Simulation summary

[DFT-LDA] ordered AuSn0.75Ge0.25As in P1, no. 1 (remark: doubtful: it includes the strain energy of another functional's geometry): ΔHf = -0.06 eV atom⁻¹
[DFT (r2SCAN)] Sc3SiO in P4/mbm, no. 127: ΔHf = -1.68 eV atom⁻¹
[HSE06+D3(BJ)] PtHf2Te6 in P-3m1, no. 164: ΔHf = -0.82 eV atom⁻¹
[DFT (r2SCAN)] TiWTaC3 in P3m1: ΔHf = -0.59 eV atom⁻¹
[DFT (PBEsol)] PtTa2Zr2 in I4/mmm, no. 139: ΔHf = -0.43 eV atom⁻¹
[DFT (r2SCAN)] ordered YSi0.25Ge0.75 in Cm, no. 8: ΔHf = -0.97 eV atom⁻¹
[AM05] AlAuScLi in F-43m, no. 216: ΔHf = -0.66 eV atom⁻¹
[PET-MAD-S 1.6 (machine-learned potential)] ZnCaSi in C2/m, no. 12: ΔHf = -0.48 eV atom⁻¹
[TM] LaIn3Cu4O8 in R-3m (remark: doubtful: it includes the strain energy of another functional's geometry): ΔHf = -1.40 eV atom⁻¹
[DFT (r2SCAN)] ZnBa2 in I4/mcm, no. 140: ΔHf = -0.08 eV atom⁻¹
[BLYP] MoPt4 in I4/m: ΔHf = -0.25 eV atom⁻¹
[PET-MAD-S 1.6 (machine-learned potential)] Pt5Pd in C2/m, no. 12: ΔHf = -0.02 eV atom⁻¹
[DFT (r2SCAN)] Sr2Mg2Pd2SnGe3 in C2: ΔHf = -0.63 eV atom⁻¹
[BEEF-vdW] Ba2GeS2Se2 in P21/m, no. 11: ΔHf = -1.53 eV atom⁻¹
[hybrid DFT (HSE06)] MgZnSn2As4 in I-4: ΔHf = -0.33 eV atom⁻¹
[DFT (PBEsol)] CdO in R3m, no. 160: ΔHf = -1.01 eV atom⁻¹; vs experiment: CdO (fcc, Fm-3m): formation enthalpy -258.2 kJ/mol (298 K)
[DFT (PBEsol)] HgMgSrN2 in I4mm, no. 107: ΔHf = -0.23 eV atom⁻¹
[DFT (r2SCAN)] Zn2CdS3 in R3m, no. 160: ΔHf = -0.89 eV atom⁻¹
[DFT-LDA] SbInO3 in Pnma, no. 62: ΔHf = -1.51 eV atom⁻¹
[vdW-DF-cx] KLiCdO2 in P3m1: ΔHf = -1.51 eV atom⁻¹
[DFT (r2SCAN)] Ta2TiCN2 in P3m1, no. 156: ΔHf = -1.05 eV atom⁻¹
[DFT-LDA] PdNiCo4Fe6 in C2/m, no. 12 (remark: doubtful: it includes the strain energy of another functional's geometry): ΔHf = 0.10 eV atom⁻¹
[DFT-LDA] L10 IrV: ΔHf = -0.50 eV atom⁻¹
[hybrid DFT (HSE06)] BiCdBa2As in Cmc21, no. 36: ΔHf = -1.02 eV atom⁻¹